Simulation summary

bare Mo(110) surface, HfCl4 adsorbed on a full inhibitor layer of acetylacetone (enol) (bound by Hacac → C5H7O2* + ½ H2; 3.3 per nm²), supercell area of 1.54 nm² by rev-vdW-DF2//r2SCAN+rVV10 (remark: not checked against measurements) => energy change on adsorption of the intact molecule (negative if bound) -0.41 eV
Al0.67Sc0.33N with 8.33% cation-site B doping in the layered-hexagonal (h-BN-type) phase, layers held planar, fully relaxed, single Al28Sc16B4N48 SQS by DFT (r2SCAN) (remark: not checked against measurements) => a-axis lattice constant 3.363 Å, lattice parameter c 4.434 Å
H2O on O-precovered Ru(0001) (3.9 O/nm²), A = 1.02 nm² by r2SCAN+rVV10//rev-vdW-DF2 (remark: the same calculation in rev-vdW-DF2 missed its lab check on clean surfaces) => ΔE_ads (negative for stable adsorption) -1.01 eV, weakening of adsorption relative to the clean surface (positive if weaker) -0.27 eV
HfCp(NMe2)3 adsorbed on diamond(100)-(2×1), with one H on each dimer atom, coverage 0.99 × 10¹⁴ cm⁻², molecular state by r2SCAN+rVV10 => net QTAIM charge of the adsorbate -0.01 e, E_vac(after adsorption) − E_vac(before adsorption) -0.05 eV
a-SiO2 (4.1 OH/nm²), dichlorobis(cyclopentadienyl)hafnium adsorbed on a full inhibitor layer of bis(dimethylamino)dimethylsilane (bound by SiMe2(NMe2)2 + H* → SiC4H12N* + C2H7N; 2.1 per nm²), less one molecule per cell,, supercell area of 1.45 nm² by ωB97M-V//r2SCAN+rVV10 (remark: not checked against measurements; one patch of a glass that a learned potential made; the reference layer relaxed to a lower form; the slab has a lower form) => energy change on adsorption of the intact molecule (negative if bound) -0.98 eV
the aqueous cleavage of the Ge-Ge bond of GeH(GeH3)F-GeH3 (a cluster model of germanium) by HF, 3 further explicit waters, etchant at 1 mol/L, associative path by ωB97M-V/SMD//B3LYP-D4 (remark: this method missed its lab check; ωB97M-V's barriers for Ge and SiGe are far above those from measured etch rates) => Gibbs free energy barrier at 25 °C (largest rise from the reactants or any preceding minimum) 144.5 kJ/mol, decadic logarithm of the Eyring–Polanyi rate per bond in s⁻¹ at 25 °C with etchant at 1 mol dm⁻³ -12.5, log k2 (Eyring, per bond, k2 in M⁻¹ s⁻¹, 25 °C, infinite dilution) -12.5
gas-phase reaction SiCl3(CH2CH2CH3) + Si(OH)(NH2)3 → Si(NH2)3(OSiCl2(CH2CH2CH3)) + HCl, second reactant: a molecular model of a silanol on nitride; surface modeled: silicon nitride by r2SCAN-D4//ωB97X-D3(BJ) (remark: not checked against measurements) => ΔHr(T = 298 K) -41.8 kJ/mol
vacuum-separated ZrO2 (001) slab containing 4 cation planes and constructed from the non-centrosymmetric orthorhombic structure (space group Pca2_1), 2 adsorbed H2O per face in a 27 Å² cell, negative face given 1 H⁺ taken from the positive face, polar direction c by r2SCAN+rVV10 (remark: not checked against measurements; sensitive to the arrangement of H; the k-mesh can miss a band edge) => E_vac − E_CBM(bulk) at the positive polar face 1.71 eV, electron affinity E_vac − EC (bulk EC, surface with negative bound polarization charge) 1.32 eV